{"formula": "SrNd2Ga2O7", "sg": "P1", "xc": "r2SCAN meta-GGA", "remark": "4f moments left out", "magnetic moment per atom [μB/atom]": 0.0}
{"formula": "Li2SrBr4", "sg": "P-1", "xc": "r2SCAN meta-GGA", "magnetic moment per atom [μB/atom]": 0.0}
{"formula": "lithium metathioborate (LiBS2)", "sg": "I-42d", "xc": "r2SCAN meta-GGA", "magnetic moment per atom [μB/atom]": 0.0}
{"formula": "In4SbAsP2", "sg": "I-4", "xc": "r2SCAN+rVV10", "magnetic moment per atom [μB/atom]": 0.0}